IrIn (space group C2/m), (010) surface, 4.4 Å film by DFT (r2SCAN) -> average nearest-neighbor distance 2.681 Å, distance between the top and bottom atomic planes of the slab 3.307 Å, shortest interatomic distance 2.579 Å
Au₄HfMn (space group P4/mmm), (101) surface, 9.6 Å film by DFT-PBEsol -> average nearest-neighbor distance 2.750 Å, distance between the top and bottom atomic planes of the slab 8.483 Å, shortest interatomic distance 2.699 Å
AlAs₃B₂ (space group I-4m2), (100) surface, 7.1 Å film by DFT (r2SCAN) -> average nearest-neighbor distance 2.128 Å, distance between the top and bottom atomic planes of the slab 5.841 Å, shortest interatomic distance 2.008 Å
Pd2AuCu3 (space group P4/mmm), (110) surface, 6.4 Å film by DFT (r2SCAN) -> average nearest-neighbor distance 2.572 Å, distance between the top and bottom atomic planes of the slab 4.349 Å, shortest interatomic distance 2.537 Å
Sc8C2O (space group C2/m), (110) surface, 11.2 Å film by DFT (r2SCAN) -> average nearest-neighbor distance 2.198 Å, distance between the top and bottom atomic planes of the slab 10.03 Å, shortest interatomic distance 2.115 Å
EuAgSeF, (101) film, about 11 Å thick, with S for the outermost Se by DFT-PBEsol -> average nearest-neighbor distance 2.520 Å, out-of-plane distance between the outermost atoms 10.43 Å, nearest-neighbor distance between a substituted site and the rest of the film 2.475 Å
MoO₆TeZn (space group P2₁2₁2), nanosheet, 2 layers by HSE06+D3 -> average nearest-neighbor distance 1.832 Å, out-of-plane distance between the outermost atoms 16.62 Å, average spacing between neighboring layers 9.034 Å
Sr2Cu2HfSe5 (space group C2/m), (010) surface, 6.0 Å film by DFT (r2SCAN) -> average nearest-neighbor distance 2.534 Å, distance between the top and bottom atomic planes of the slab 4.805 Å, shortest interatomic distance 2.308 Å
TiW2NbO8 (space group Cmmm), (100) surface, 10.1 Å film by DFT (r2SCAN) -> average nearest-neighbor distance 1.932 Å, distance between the top and bottom atomic planes of the slab 9.271 Å, shortest interatomic distance 1.846 Å
PSnSr₄ (space group P4/mmm), (101) surface, 17.4 Å film by DFT (r2SCAN) -> average nearest-neighbor distance 3.245 Å, distance between the top and bottom atomic planes of the slab 15.79 Å, shortest interatomic distance 3.173 Å
Al₂Ru (space group I4/mmm), (001) surface, 16.8 Å film by DFT (r2SCAN) -> average nearest-neighbor distance 2.576 Å, distance between the top and bottom atomic planes of the slab 15.23 Å, shortest interatomic distance 2.564 Å
Pd8Al (space group I4/mmm), (001) surface, 5.8 Å film by DFT (r2SCAN) -> average nearest-neighbor distance 2.631 Å, distance between the top and bottom atomic planes of the slab 3.924 Å, shortest interatomic distance 2.578 Å
AgCu₂Ni (space group R3m), (11-20) surface, 5.2 Å film by DFT-PBEsol -> average nearest-neighbor distance 2.434 Å, distance between the top and bottom atomic planes of the slab 4.492 Å, shortest interatomic distance 2.310 Å
GaNi₂SbZr₂ (space group I-42d), (110) surface, 4.2 Å film by DFT (r2SCAN) -> average nearest-neighbor distance 2.431 Å, distance between the top and bottom atomic planes of the slab 2.572 Å, shortest interatomic distance 2.369 Å
CoF₆Sn (space group R-3), (10-10) surface, 7.6 Å film by DFT-PBEsol -> average nearest-neighbor distance 1.936 Å, distance between the top and bottom atomic planes of the slab 8.697 Å, shortest interatomic distance 1.736 Å
CoGa₃Hf₃ (space group C2/m), (100) surface, 9.3 Å film by DFT (r2SCAN) -> average nearest-neighbor distance 2.565 Å, distance between the top and bottom atomic planes of the slab 8.675 Å, shortest interatomic distance 2.351 Å
MgZrSb, (001) film, about 7 Å thick (on the ordered crystal's own axes), with Y for the outermost Mg by DFT-PBEsol -> average nearest-neighbor distance 3.068 Å, out-of-plane distance between the outermost atoms 5.316 Å, nearest-neighbor distance between a substituted site and the rest of the film 3.088 Å
In₄MnRh₅ (space group P4/mmm), (101) surface, 12.4 Å film by DFT (r2SCAN) -> average nearest-neighbor distance 2.673 Å, distance between the top and bottom atomic planes of the slab 11.79 Å, shortest interatomic distance 2.512 Å
AgPSe (space group Pnma), (100) surface, 12.3 Å film by DFT (r2SCAN) -> average nearest-neighbor distance 2.291 Å, distance between the top and bottom atomic planes of the slab 10.38 Å, shortest interatomic distance 2.228 Å
KS₂Sc (space group R-3m), (11-20) surface, 7.6 Å film by hybrid DFT (HSE06) -> average nearest-neighbor distance 2.642 Å, distance between the top and bottom atomic planes of the slab 6.459 Å, shortest interatomic distance 2.425 Å
Nb₅VW₄ (space group P4/mmm), (110) surface, 9.0 Å film by DFT (r2SCAN) -> average nearest-neighbor distance 2.685 Å, distance between the top and bottom atomic planes of the slab 6.814 Å, shortest interatomic distance 2.561 Å
Cu₂FePt (space group P4mm), (110) surface, 7.6 Å film by DFT-PBEsol -> average nearest-neighbor distance 2.471 Å, distance between the top and bottom atomic planes of the slab 5.737 Å, shortest interatomic distance 2.406 Å
Al, (0001) film, about 14 Å thick, with Ag for the outermost Al by DFT-PBEsol -> average nearest-neighbor distance 2.786 Å, out-of-plane distance between the outermost atoms 11.54 Å, nearest-neighbor distance between a substituted site and the rest of the film 2.764 Å
AlMn (space group Pmma), (100) surface, 21.3 Å film by DFT-PBEsol -> average nearest-neighbor distance 2.563 Å, distance between the top and bottom atomic planes of the slab 19.44 Å, shortest interatomic distance 2.547 Å
GeNbPt (space group P-6m2), (11-20) surface, 6.5 Å film by DFT (r2SCAN) -> average nearest-neighbor distance 2.586 Å, distance between the top and bottom atomic planes of the slab 4.707 Å, shortest interatomic distance 2.473 Å
AsAuO₄ (space group I-4), (100) surface, 12.1 Å film by hybrid DFT (HSE06) -> average nearest-neighbor distance 1.744 Å, distance between the top and bottom atomic planes of the slab 10.90 Å, shortest interatomic distance 1.687 Å
Sn4TeS7 (space group P3m1), sheet, 1 layer by HSE06+D3 -> average nearest-neighbor distance 2.590 Å, out-of-plane distance between the outermost atoms 3.319 Å, cell length a 7.400 Å
Pt6NiZn2 (space group Fmmm), (010) surface, 11.2 Å film by DFT-PBEsol -> average nearest-neighbor distance 2.599 Å, distance between the top and bottom atomic planes of the slab 9.088 Å, shortest interatomic distance 2.573 Å
Fe₂Ir₅Ni₂, slab cut parallel to the (001) plane, about 11 Å thick (on the ordered crystal's own axes), with Mn for the outermost Fe by DFT-PBEsol -> average nearest-neighbor distance 2.559 Å, out-of-plane distance between the outermost atoms 9.340 Å, nearest-neighbor distance between a substituted site and the rest of the film 2.634 Å
Hf₂N (space group Pnnm), (001) surface, 6.4 Å film by DFT (r2SCAN) -> average nearest-neighbor distance 2.133 Å, distance between the top and bottom atomic planes of the slab 4.658 Å, shortest interatomic distance 2.042 Å
Mn2Ge (space group I4/mmm), (001) surface, 12.3 Å film by DFT-PBEsol -> average nearest-neighbor distance 2.459 Å, distance between the top and bottom atomic planes of the slab 9.704 Å, shortest interatomic distance 2.437 Å
InZr₃ (space group P6₃/mmc), (0001) surface, 10.3 Å film by DFT (r2SCAN) -> average nearest-neighbor distance 3.082 Å, distance between the top and bottom atomic planes of the slab 7.936 Å, shortest interatomic distance 3.057 Å